{"compound": "Tm₄Nb₂O₁₁", "space_group": "P1, No. 1", "method": "PBE", "V/N [A^3/atom]": 12.2}
{"compound": "Ti₆InAlN₂", "space_group": "P4/mmm, No. 123", "method": "r2SCAN", "formation energy per atom [eV/atom]": -1.00}
{"compound": "Rb2NaOsO6", "space_group": "Fmm2", "method": "r2SCAN", "formation energy per atom [eV/atom]": -1.42}
{"compound": "ilmenite-type NaNbO3", "space_group": "R-3", "method": "PBE", "density [g/cm³]": 4.10, "energy relative to competing phases [meV per atom]": -64, "crystal binding energy relative to isolated atoms [eV/atom]": 6.01, "observed": "NaNbO3 (lueshite, Pbcm): density = 4.575 g/cm³ (X-ray density)"}
{"compound": "PrCuPb", "space_group": "P63/mmc", "method": "r2SCAN", "remark": "4f moments left out", "magnetization M [μB per atom]": 0.00}
{"compound": "Ti₄MoCu", "space_group": "P4/mmm, No. 123", "method": "r2SCAN", "formation energy per atom [eV/atom]": -0.02}
{"compound": "Na₂CN₂", "space_group": "C2/m, No. 12", "method": "r2SCAN", "bulk modulus B0 [GPa]": 47}
{"compound": "Rb₄AgAu₄Zn", "space_group": "C2/m, No. 12", "method": "r2SCAN", "density [g/cm³]": 6.52, "crystal binding energy relative to isolated atoms [eV/atom]": 2.30, "DOS at EF [per eV per atom]": 0.25}
{"compound": "CaMn2N2", "space_group": "P-3m1", "method": "r2SCAN", "density [g/cm³]": 4.68, "crystal binding energy relative to isolated atoms [eV/atom]": 4.36}
{"compound": "Cu2MgBr4", "space_group": "I-42m", "method": "r²SCAN+rVV10", "bulk modulus B0 [GPa]": 27}
{"compound": "Hg₃GaBr₄", "space_group": "P1̄, No. 2", "method": "r²SCAN+rVV10", "formation energy per atom [eV/atom]": -0.59}
{"compound": "FeO(OH)", "space_group": "P31m, No. 157", "system": "double counting: following, kelvin: 600", "method": "PBEsol+DMFT at 600 K, paramagnetic", "DMFT-calculated electronic gap of the paramagnet [eV]": 4.1, "max. long-lived local moment mz (DMFT, PM phase) [μ_B]": 4.7, "largest equal-time local moment along one axis in DMFT [μ_B]": 4.75}
{"compound": "Nd3O4Cl", "space_group": "Pmma", "method": "r2SCAN", "remark": "4f moments left out", "magnetization M [μB per atom]": 0.00}
{"compound": "TaTcO4", "space_group": "P-1", "method": "r2SCAN", "V/N [A^3/atom]": 11.2}
{"compound": "Na3Ba2Os2O12", "space_group": "Pmm2", "method": "r2SCAN", "V/N [A^3/atom]": 14.9}
{"compound": "Cu₃(NH₃)₄Br₄", "space_group": "I4/m, No. 87", "method": "HSE06", "theoretical smallest direct band-gap energy Eg,dir [eV]": 2.51, "density [g/cm³]": 3.02, "observed": "Cu3(NH3)4Br4 (I4/mmm): density = 3.12 g/cm³ (single crystal, X-ray density, X-ray diffraction)"}
{"compound": "K2TiIrO6", "space_group": "Fm-3m", "method": "r²SCAN+U", "V/N [A^3/atom]": 11.8}
{"compound": "Ba₃PbBr₈", "space_group": "I4/mmm, No. 139", "method": "r2SCAN", "density [g/cm³]": 4.70, "energy relative to competing phases [meV per atom]": 16, "crystal binding energy relative to isolated atoms [eV/atom]": 3.79}
{"compound": "U9B2N9", "space_group": "Cmmm", "method": "r2SCAN", "excess volume of the spin-polarised over the non-spin-polarised state [%]": 4.17, "magnetic deformation parameter (ΣM) [%]": 1.74}
{"compound": "Mn4NiRh2Pd", "space_group": "P4/mmm", "method": "r2SCAN", "density [g/cm³]": 8.82, "energy relative to competing phases [meV per atom]": 15, "crystal binding energy relative to isolated atoms [eV/atom]": 4.48, "DOS at EF [per eV per atom]": 0.30}
{"compound": "Rb2NbBr4F2", "space_group": "C2/m", "method": "r²SCAN+rVV10", "largest local moment [μ_B]": 0.41, "spontaneous magnetization [T]": 0.00, "energy advantage of parallel spin alignment over the best alternative arrangement [meV per magnetic atom]": -5}
{"compound": "Li₃FeN₂", "space_group": "P2₁/m, No. 11", "method": "r2SCAN", "V/N [A^3/atom]": 9.3}
{"compound": "Ni₇Ga₈", "space_group": "R3, No. 146", "method": "PBE", "formation energy per atom [eV/atom]": -0.36}
{"compound": "C₂N₄S₂", "space_group": "C2/m, No. 12", "method": "r²SCAN+D3", "V/N [A^3/atom]": 15.8}